We ran PBEsol on ordered Mg0.25Cd0.75S0.75Se0.25 (space group P3m1) ((0001)-plane biaxial strain: +2.4%, cell clamped out of plane) and found that its lowest zone-center optical phonon frequency (negative if imaginary) is 33.85 cm-1.
When ordered Sn0.6Ge0.2Si0.2 (space group R3m) ([1-100]–[0001] shear strain: +3.6%) is calculated with PBEsol, the lowest zone-center optical phonon frequency (negative if imaginary) is 27.89 cm-1.
When WSSe (space group R3m) ((0001)-plane biaxial strain: +0.5%) is calculated with GFN1-xTB (tight binding) (remark: doubtful: it relaxed to a cell whose proportions differ from the given one's by over 8%), the lowest zone-center optical phonon frequency (negative if imaginary) is 213.2 cm-1.
When Ti2AlN (space group P6_3/mmc) ((0001)-plane biaxial strain: +1%) is calculated with PBEsol, the lowest zone-center optical phonon frequency (negative if imaginary) is 105.8 cm-1.